Simulation summary

Task: estimate the rev-vdW-DF2 result for an ordered monolayer of the phosphonic acid C12H27O3P (R-PO(OH)2 → RPO3H* + H*, R = dodecyl, H* on a surface anion) on bare α-Al2O3(0001) (3.41 molecules per nm², 2 per cell) (remark: not checked against measurements; protons moved, so the layer isn't quite the equation's product; includes a rearrangement of the surface).
Answer: monolayer formation energy per molecule from the uncoated substrate and the vapor (negative values favorable) -4.54 eV and reaction energy per unit area relative to the uncoated surface and gas-phase molecules (negative = favorable) -15.5 eV/nm²

Task: estimate the rev-vdW-DF2 result for an ordered monolayer of the carboxylic acid C12H24O3 (R-COOH → RCOO* + H*, R = 11-hydroxyundecyl, H* on a surface anion) on bare (-111)-oriented monoclinic HfO2 surface (packing density 4.58 molecules/nm², 2 per supercell) (remark: not checked against measurements).
Answer: monolayer formation energy per molecule from the uncoated substrate and the vapor (negative values favorable) -3.01 eV and reaction energy per unit area relative to the uncoated surface and gas-phase molecules (negative = favorable) -13.8 eV/nm²

Task: estimate the BEEF-vdW on rev-vdW-DF2 geometries result for an ordered monolayer of the thiol C12H10S (R-SH → RS* + ½ H2, R = biphenyl-4-yl) on unmodified molybdenum (110) (packing density 3.58 molecules/nm², 1 per supercell) (remark: not checked against measurements).
Answer: monolayer formation energy per molecule from the uncoated substrate and the vapor (negative values favorable) -2.62 eV and WF of the uncoated surface 4.79 eV

Task: estimate the r2SCAN+rVV10 on rev-vdW-DF2 geometries result for an ordered monolayer of the thiol C12H26S (R-SH → RS* + H*, R = dodecyl, H* on a surface anion) on bare rutile TiO2(110) (2.61 molecules per nm², 1 per cell) (remark: not checked against measurements; sensitive to the slab's thickness).
Answer: monolayer formation energy per molecule from the uncoated substrate and the vapor (negative values favorable) -1.92 eV

Q: What does BEEF-vdW on rev-vdW-DF2 geometries give for an ordered monolayer of the sulfonic acid C10H5F17O3S (R-SO3H → RSO3* + ½ H2, R = 1H,1H,2H,2H-perfluorodecyl) on unmodified tungsten (110) (packing density 3.54 molecules/nm², 1 per supercell) (remark: not checked against measurements)?
A: The monolayer formation energy per molecule from the uncoated substrate and the vapor (negative values favorable) is -2.83 eV and the WF of the uncoated surface is 5.06 eV.

Task: estimate the rev-vdW-DF2 result for an ordered monolayer of the alcohol C8H18O (R-OH → RO* + ½ H2, R = octyl) on bare Cu(111) (3.64 molecules per nm², 1 per cell) (remark: not checked against measurements).
Answer: monolayer formation energy per molecule from the uncoated substrate and the vapor (negative values favorable) -0.85 eV, reaction energy per unit area relative to the uncoated surface and gas-phase molecules (negative = favorable) -3.1 eV/nm² and WF of the uncoated surface 5.07 eV

Q: What does rev-vdW-DF2 give for an ordered monolayer of the alkyne C8H6 (Si-H* + R-C≡CH → Si-CH=CHR*, R = phenyl) on Si(111), with one H on each top Si atom (5.21 molecules per nm², 2 per cell) (remark: not checked against measurements)?
A: The monolayer formation energy per molecule from the uncoated substrate and the vapor (negative values favorable) is -2.30 eV and the reaction energy per unit area relative to the uncoated surface and gas-phase molecules (negative = favorable) is -12.0 eV/nm².

Task: estimate the rev-vdW-DF2 result for an ordered monolayer of the carboxylic acid C7H6O2 (R-COOH → RCOO* + H*, R = phenyl, H* on a surface anion) on bare Cu2O(111) (4.84 molecules per nm², 3 per cell) (remark: not checked against measurements; a non-stoichiometric surface may be more stable; not every molecule is bonded to the surface; protons moved, so the layer isn't quite the equation's product; includes a rearrangement of the surface).
Answer: monolayer formation energy per molecule from the uncoated substrate and the vapor (negative values favorable) -1.55 eV and reaction energy per unit area relative to the uncoated surface and gas-phase molecules (negative = favorable) -7.5 eV/nm²

Q: What does rev-vdW-DF2 give for an ordered monolayer of the carboxylic acid C12H24O3 (R-COOH → RCOO* + H*, R = 11-hydroxyundecyl, H* on a surface anion) on bare (001)-oriented monoclinic WO3 surface (packing density 1.84 molecules/nm², 1 per supercell) (remark: not checked against measurements; protons moved, so the layer isn't quite the equation's product)?
A: The monolayer formation energy per molecule from the uncoated substrate and the vapor (negative values favorable) is -2.09 eV and the reaction energy per unit area relative to the uncoated surface and gas-phase molecules (negative = favorable) is -3.9 eV/nm².

Task: estimate the r2SCAN+rVV10 on rev-vdW-DF2 geometries result for an ordered monolayer of the phosphonic acid C8H19O3P (R-PO(OH)2 → RPO3H* + ½ H2, R = octyl) on bare Au(111) (4.58 molecules per nm², 1 per cell) (remark: not checked against measurements; without the herringbone reconstruction).
Answer: monolayer formation energy per molecule from the uncoated substrate and the vapor (negative values favorable) -1.21 eV and WF of the uncoated surface 5.25 eV

Q: What does rev-vdW-DF2 give for an ordered monolayer of the phosphonic acid C6H7O3P (R-PO(OH)2 → RPO3* + H2, R = phenyl) on unmodified ruthenium (0001) (packing density 3.97 molecules/nm², 2 per supercell) (remark: not checked against measurements)?
A: The monolayer formation energy per molecule from the uncoated substrate and the vapor (negative values favorable) is -2.32 eV, the reaction energy per unit area relative to the uncoated surface and gas-phase molecules (negative = favorable) is -9.2 eV/nm² and the WF of the uncoated surface is 5.34 eV.